First-principles data

Crystal; Case; Method; Remark; Average distance from K to its bonded neighbors [Å]; Minimum bond length around K [Å]; K-site ECoN; Maximum displacement of potassium atoms from their ideal sites [Å]; Average distance from Nb to its bonded neighbors [Å]; Minimum bond length around Nb [Å]
perovskite-structured KNbO₃; film orientation: (111), biaxial strain: -2%, SG: R3m; r²SCAN+rVV10; not checked against measurements; 2.801; 2.762; 11.8; 0.09; 1.964; 1.898